| formula | symmetry | system | theory | remark | result |
|---|---|---|---|---|---|
| gas-phase dissociation BMe3(PMe3) → BMe2(PMe3) + CH3 | - | - | CCSD(T)//ωB97X-D3(BJ) | not checked against measurements | energy required to break the bond at T = 0 K 3.63 eV |
| ZrO2 (polar orthorhombic, No. 29) doped with Ba and Nb on 6.25% and 12.5% of the cation sites respectively | - | fully relaxed, one Zr26Nb4Ba2O64 SQS, uniform switching through the tetragonal P4_2/nmc structure | r2SCAN+rVV10 | - | transition-state volume per cation 34.89 Å³; calculated energy band gap (at the transition state) 3.16 eV |
| niobium diboride | No. 191 | point defect In_{Nb} | optB86b-vdW on r2SCAN geometries | not checked against measurements | dissolution energy of In with elemental bulk In and Nb as reference states 5.44 eV |
| Ta(N(CH3)2)5/purge/Al(C2H5)3/purge thermal ALD process for Al3Ta on Al3Ta(110) (Al termination) | - | doses: 10 Pa for 2 s then 100 Pa for 10 s, with 5 s purges | a mean-field microkinetic model on rev-vdW-DF2 (worse than guessing on published processes) | this model missed its lab check; the model has no sink for the precursor's carbon, so any that stays limits growth; the cycles deposit an excess of the co-reactant's metal; the co-reactant alone keeps depositing its own metal | net Ta atom uptake per ALD cycle at 300 °C 0.013 atoms/nm² |
| gallium arsenide | - | point defect Ag_{Ga}, net magnetization 1 μB (q = -1), 0 μB (q = -2) | DD-r2SCAN | such values missed their lab check | Eem^vert (e⁻ capture, initial q = -1) 0.63 eV; vertical photoionization energy for electron emission from charge state -2 0.83 eV; photon energy of vertical emission on hole capture at charge -2, if radiative 0.52 eV; E_opt (vertical), hole photoionization to the valence band from charge -1 0.72 eV |
| clean (100)-oriented TiN surface | - | surface N atom (bonded to 5 Ti, and to Co of the adsorbate; 0.1 Å below the adsorbate-free surface's top heavy atom) beside intact adsorbed CoCp(CO)2, 0.86 nm⁻² coverage | RPBE ΔSCF on r2SCAN+rVV10 geometries | its lab check passed, but had no case like this; partly dissociated, with a bond stretched by over 18% | N 1s BE shift from the substrate signal 0.08 eV |
| Al(N(CH3)2)3 adsorbed on Al-terminated RuAl(100) precovered with 1.9 (EtCp) per nm² | - | periodic surface cell of 1.61 square nanometres | rev-vdW-DF2 | this method missed its lab check on clean surfaces; the layer rearranges into a higher form than its reference, and a lower one may exist; the layer has a lower arrangement that the search missed; the search may have missed a lower arrangement of the layer | binding energy to the surface (negative if bound) -2.21 eV; weakening of adsorption relative to the clean surface (positive if weaker) 0.75 eV |
| (101) surface of α-cristobalite SiO2 with a single-silanol density of 4.9 nm⁻² | - | Hf atom (in C6H16HfN2O; bonded to O and 2 N, and to 2 O of the surface) of the adsorbed product of the step O-Hf(NEtMe)3* + O → O-HfO(NEtMe)2* + NEtMe (earlier: Hf(NEtMe)4 binds at O-H and loses NEtMe as HNEtMe), 0.61 nm⁻² coverage | HSE06 ΔSCF on r2SCAN+rVV10 geometries | not checked against measurements; the product may have lower forms; less sure for a transition metal in a compound | ΔBE(Hf 4f7/2) vs. Hf bonded to 4 N in Hf(NEtMe)4(g) 1.24 eV |
| amorphous indium gallium zinc oxide with an atomic ratio of In:Ga:Zn = 4:1:1 | - | In atom (bonded to 5 O; 3.39 Å from the defect) at interstitial H (charge +1; as a hydroxyl; nearest metals Zn at 2.3 Å, Ga at 2.5 Å, In at 2.6 Å, In at 3.4 Å and In at 3.4 Å) | LAK on r2SCAN geometries | such values missed their lab check, which had only other elements; a learned potential made the glass; includes a lasting rearrangement of the glass | ¹¹⁵In C_Q 164 MHz |
| titanium-doped ZrO2 in the polar Pca2_1 phase, Ti on 12.5% of cation sites | - | in-plane lattice fixed to the polar phase's (111) plane at -2% biaxial strain, most stable orientation of this phase, one Zr28Ti4O64 special quasirandom structure | DFT-r2SCAN | not checked against measurements | energy relative to the polar orthorhombic Pca2_1 film -0.5 meV per formula unit |
| gaseous ReO3 | - | name: rhenium trioxide | binary-encounter-Bethe (BEB) theory on Hartree-Fock orbitals with an ωB97M-V threshold | not checked against measurements; its ionization threshold is unsure | kiz (Maxwellian, Te = 2 eV) 5.8e-17 m³/s; kiz (Maxwellian, Te = 3 eV) 6.5e-16 m³/s; kiz (Maxwellian, Te = 5 eV) 5.7e-15 m³/s |
| In–As bond scission in In(OH)2(H2O)-AsH2, a molecular model of InAs, via acidic hydrolysis with H3O⁺ in water | - | no extra explicit waters, [etchant] = 1 mol/L, by hydrolysis | ωB97M-V/C-PCM//B3LYP-D4 | this method missed its lab check; the metal has fewer neighbors than in many solids, so may react far more easily than its film; the metal may hold too few waters; with so few waters the barrier may be far off; ωB97M-V's barriers on metals are below measured ones | Gibbs free energy of activation ΔG‡ at 25 °C for the greatest climb from the reactants or any previously reached minimum 144.5 kJ mol⁻¹; lg(k/s⁻¹) per bond from Eyring theory at 25 °C and c(etchant) = 1 mol/L -12.5 |
| bare monoclinic ZrO2(-111) | - | C atom (in C4H12HfN2; bonded to 3 H and N; one of 4 alike) of the adsorbed product of the step Hf(NMe2)3* → Hf(NMe2)2* + NMe2* (earlier: Hf(NMe2)4 dissociates at its bond to NMe2), coverage 0.75 per nm² | PBEsol ΔSCF on r2SCAN+rVV10 geometries | not checked against measurements; the product may have lower forms | C 1s core-level shift (CLS) vs. C bonded to 3 H and N in gas-phase TDMAH, averaged over 8 such atoms -0.05 eV |
| layered hexagonal (held flat) GaN with Li on 12.5% of the cation sites and Ti on 25% of the cation sites | - | stress-free, one quasi-random Ga30Ti12Li6N48 cell | DFT-r2SCAN | not checked against measurements | lattice parameter a 3.371 Å; cell parameter c 4.505 Å |
| the aqueous cleavage of the Si-Ge bond of SiH(GeH3)2-GeH3 (a cluster model of SiGe) by F⁻ with NH4⁺ | - | 3 further explicit waters, etchant at 1 mol/L, its parts already together, associative path | r2SCAN-D4/SMD//B3LYP-D4 | this method missed its lab check | complexation free energy at 25 °C (reactant complex minus separated reactants) 30.9 kJ mol⁻¹; Gibbs free energy of the first intermediate (adduct) relative to the separated reactants at 25 °C 58.9 kJ mol⁻¹; ΔG(IM2) relative to isolated reactants (bond cleaved, new group on central atom, T = 25 °C) 87.8 kJ mol⁻¹; G_rel of TS3 (Si–O formation + H transfer, 25 °C, zero at isolated reactants) 90.9 kJ mol⁻¹; relative Gibbs energy of the post-reaction complex (25 °C, separated reactants as zero) 6.0 kJ mol⁻¹ |
| Lu-substituted polar orthorhombic HfO2 with Lu on 6.25% of cation sites and 1.56% of the O sites vacant to compensate it | - | (111) thin film under 0% epitaxial strain, equal biaxial, one Hf30Lu2O63 SQS supercell, single-domain, Cartesian 1 along the longest lattice vector of the polar cell, 3 along +P with fluorite as the zero of polarization | DFT-PBEsol | not checked against measurements | piezoelectric strain coefficient d33,f of a clamped thin film, normal to the film plane -1.48 pm/V |